| formula | space group | case | functional | remark | result |
|---|---|---|---|---|---|
| pristine monoclinic HfO2(-111) slab after adding 3.1 HBr per nm² as adsorbate | - | surface area of 1.31 nm² per cell | r2SCAN+rVV10 | a rebuilt layer, which a real surface needn't reach; from a provisional projection | ICOHP_avg,before of retained Hf–O back bonds for surface Hf that ends up bonded to 1 added Br -4.57 eV; final-state average ICOHP of the unbroken back bonds to O of surface Hf atoms having 1 added Br neighbours -4.49 eV |
| CuAl2 intermetallic | I4/mcm | Ag at the Al position | r2SCAN | not checked against measurements | solution energy of Ag relative to bulk Ag and bulk Al 0.65 eV |